Calculated properties

Compound & System & Functional & Remark & ¹¹⁵In quadrupolar coupling constant C_Q [MHz] & Quadrupolar asymmetry parameter η$_Q$ \\
\hline
non-crystalline InGaZnO$_4$ & In atom (with a share of the trapped electrons; neighbours O at 2.16, 2.35, 2.35 and 2.64 Å; nearest metal Ga at 3.28 Å; 3.98 Å from the defect) at interstitial H (charge -1; as a hydroxyl; nearest metals In at 2.4 Å, Zn at 2.5 Å, Ga at 2.6 Å, Zn at 2.9 Å and In at 3.0 Å) & LAK on r²SCAN geometries & such values missed their lab check, which had only other elements; a learned potential made the glass; the structure isn't a minimum in HSE06; it may ionize in a larger cell; metals trap two of the electrons, and in HSE06 such forms are almost never as stable as charge +1 & -198 & 0.52 \\